Simulation summary

Formula & Symmetry & Case & Theory & γ$_{surf}$ [J/m2] \\
\hline
Er2HfS5 & Pnma & (001) surface & r2SCAN+rVV10 & 0.7 \\